Calculated properties

At the DD-RSH-CAM level, interstitial K in GeAsSe (Pnna) (remark: this charge state isn't settled) shows a shortest K–Se bond length, q = +1 of 2.92 Å and a shortest K–Se bond length, q = -1 of 2.93 Å.